Crystal	Symmetry	Case	Functional	Remark	Result
ordered Sn₀.₅Ge₀.₅Se₀.₂₅Te₀.₇₅	Cm	-	revPBE	-	calculated electronic band gap 0.28 eV
rutile tin(IV) oxide	-	+1.6% (001) biaxial strain	PBE+D3(BJ)	-	harmonic mean of the directional hole effective masses 1.476 m_e; elastic strain energy 4.947 meV/atom; mean in-plane stress (negative in compression) 4.199 GPa
HfNb₃N₄	P6̄m2	-	PET-OMAD-S (machine-learned potential)	without LO-TO splitting	maximum zone-center phonon frequency (no LO-TO splitting) 638 cm^-1
PtSTe	Cm	uniaxial strain ∥ [010]: +3%, transverse dimensions constant	GGA-PBEsol	-	average nearest-neighbor distance 2.502 Å; min. Te–1NN distance 2.641 Å; longest Te–neighbour distance in the first coordination sphere 2.696 Å
LiAu3	Pm-3m	-	RPBE	-	v_L (polycrystal) 2.873 km s⁻¹; v_t (polycrystal) 1.245 km s⁻¹; Debye temperature from elastic wave velocities 161.4 K
NaMgNdHg	F4̄3m	uniaxial strain ∥ [001]: -1%	GGA-PBEsol	not the ground state	ρ 6.253 g/cm^3; average nearest-neighbor distance 3.234 Å; min. Nd–1NN distance 3.234 Å; longest Nd–neighbour distance in the first coordination sphere 3.234 Å; strain averaged over the two transverse directions 0.382 %
CuWS₃Se	P3m1	at 3 GPa	DFT-LDA	-	N(E) within ~0.2 eV of E_F 0.618 states/eV per atom
Ag₂CuSn	P3m1	-	BLYP	-	calculated electronic band gap 0.00 eV